| crystal | space group | case | method | net spin moment [μB/atom] |
|---|---|---|---|---|
| Sc2ZrTiIn2 | P-3m1 | - | HSE06 | 0.6 |
| Fe2Co | I4/mmm | at 12 GPa | OFR2 | 2.3 |
| PtNi3O6 | R3 | +3% biaxial strain in the (0001) plane, other dimensions held | MVS | 0.0 |
| HfVSe2Te2 | P-6m2 | on the lattice of HfMoSe2Te2 | optB88-vdW | 0.2 |